Calculated properties

sX-LDA predicts that a neutral vacancy on the hydrogen sublattice (site 2 of 2) in Ca1 Cd1 Cl2 H2 O2 (P3m1, trigonal) (32-atom supercell) has a theoretical widest gap near the Fermi level of 3.791 eV, a theoretical gap between filled and empty levels of 3.791 eV, a net spin moment of the cell of 1 μB and a largest spin moment on one atom of 0.894 μB. revTPSS predicts that a bismuth substitutional on tin (site 2 of 3) in ordered Sn0.5Ge0.5Te (C2, monoclinic) (1/9 substitution) has a theoretical gap between filled and empty levels of 0.000 eV. DFT (LDA) gives a neutral S vacancy (site 2 of 3) in ZrS2 (C2/m) (36-atom cell) (remark: doubtful) a net spin moment of the cell of 0.000 μB. r2SCAN+rVV10 gives the (100) surface of Y3AsS2 (Immm) (3.9 Å film) a surface energy of 1.35 J/m2. DFT-PBEsol predicts that an Au2 Ta3(001) slab (I4/mmm, tetragonal) (15.2 Å thick film) has a work function of 5.00 eV. PBEsol+SOC gives Ba3 Ni2 O6 (I4/mmm, tetragonal) a density of states within about 0.4 eV of the Fermi level of 0.678 states/eV per atom, a largest spin moment on one atom of 0.599 μB and a largest orbital moment on one atom, in size of 0.044 μB. DFT-PBEsol predicts that a neutral vacancy on the nitrogen sublattice in C4 Hf5 N2 Ta1 (P-3m1, trigonal) (supercell size: 36 atoms, reference: pure elements) has a formation energy of 3.03 eV. PBEsol+U gives an O3 Ru1 Ti1(110) slab (P2_1/m, monoclinic) (10.8 Å thick film) an ionization potential of 4.70 eV. DFT-PBEsol gives Ag3 Fe5 Ni1 Pt1 (Pmm2, orthorhombic) a magnetic moment of 1.50 μB/atom. PBEsol+DMFT gives Al substituting for Ni (site 5 of 6) in Co5Pt3Ni6 (P3m1) (16.7% Al) a largest lasting moment of a d shell in the paramagnet of 1.362 μB and a largest instantaneous moment of a d shell of 1.808 μB. WC gives Hf substituting for Lu in LuCuO2 (R-3m) (1 in 7) (remark: doubtful: it includes the strain energy of another functional's geometry) a substitution energy of 1.53 eV. DFT-PBEsol gives a neutral boron interstitial in Pd7 V5 (C2/m, monoclinic) (36-atom supercell) (remark: doubtful) a net spin moment of the cell of 0.246 μB and a largest spin moment on one atom of 0.111 μB. MACE-MPA-0 (machine-learned potential) gives Eu1 Ir1 Pt1 (Imma, orthorhombic) a transverse speed of sound in a polycrystal of 1.923 km/s and an elastic Debye temperature of 240.0 K. DFT (r2SCAN) gives the (100) surface of Ba2CaReO6 (I4/m) (5.9 Å film) a surface energy of 1.04 J/m2. hybrid DFT (HSE06) predicts that ordered NpAs0.25P0.75 (Im-3m, cubic) has a theoretical band gap of 0.00 eV. r2SCAN+SOC gives a Pd1 Pt1 Sc2(110) slab (Fm-3m, cubic) (9.2 Å thick film) (remark: doubtful: it includes the strain energy of another functional's geometry) a surface energy of 1.28 J/m2. DFT-PBEsol predicts that a chlorine substitutional on sulfur in Ga1 P1 S1 Se3 (P1, triclinic) (1/6 substitution) has a substitution energy of 0.17 eV. DFT (r2SCAN) gives As substituting for S (next to 1 Mn and 2 Nb) in a sheet of NbMn2S6 (1 in 18) a work function of 5.46 eV. DFT (r2SCAN) gives a 2D sheet of Mo3 S10 Ta1 W1 (Cm, monoclinic) (number of layers: 2) a work function of 5.94 eV. MACE-MPA-0 (machine-learned potential) predicts that K4 Pd2 Se3 Te1 (Cm, monoclinic) has a volume of 30.4 Å³/atom. MACE-MPA-0 (machine-learned potential) predicts that the (100) surface of ScMo5 (C2/m) (14.3 Å film) has a surface energy of 3.13 J/m2. DFT-PBEsol gives O3 Sr1 (Aea2, orthorhombic) a volume of 14.1 Å³/atom. PET-OMAD-S (machine-learned potential) predicts that Cu4Si2Te3Se3 (P1) has a transverse speed of sound in a polycrystal of 2.153 km/s and an elastic Debye temperature of 253.3 K. MVS predicts that an In1 Sc1 Se2(11-20) slab (R3m, rhombohedral) (7.6 Å thick film) has a theoretical smallest direct gap of 0.840 eV. In experiments on TeO2 (amorphous), the optical gap is 3.37 eV. hybrid DFT (HSE06) gives gamma-TeO2 (P212121) a theoretical band gap of 4.25 eV. DFT (r2SCAN) gives an iron substitutional on platinum in C15 EuPt2 (1/16 substitution) a spin polarisation near the Fermi level of 76.55 %, a net spin moment of the cell of 59.02 μB and a largest spin moment on one atom of 6.888 μB. HSE03 predicts that a Nb1 Rh1(010) slab (P2_1/m, monoclinic) (6.8 Å thick film) has a work function of 4.55 eV. DFT-PBEsol gives La2Cu4GeP3 (P-4m2) a theoretical band gap of 0.00 eV. DFT-PBEsol gives Ga1 Ir1 Mg1 Ti1 (F-43m, cubic) an electron effective mass of 0.89 m_e. DFT (LDA) gives a neutral Pd vacancy (site 3 of 3) in Pd3NiGe4 (Pm) (32-atom cell, from the pure elements) (remark: doubtful: it includes the strain energy of another functional's geometry) a formation energy of 2.02 eV. DFT-PBEsol predicts that a rhodium substitutional on iridium in Ca2 Ir1 La2 (P2/m, monoclinic) (1/6 substitution) has a density of states within about 0.4 eV of the Fermi level of 0.959 states/eV per atom. DFT-PBEsol predicts that a rock-salt NpSe(110) slab (8.0 Å thick film) has a work function of 3.02 eV.